Computed values

Task: estimate the DFT-PBEsol result for Cu replacing Au (Cu_Au) in PdAuO2 in P6_3/mmc (1 out of 8).
Answer: substitutional energy -0.45 eV

Q: What does DFT-PBEsol give for Cl replacing O (Cl_O) in BaMnCO3F2 in P6_3/m (1 out of 18)?
A: The substitutional energy is 4.83 eV.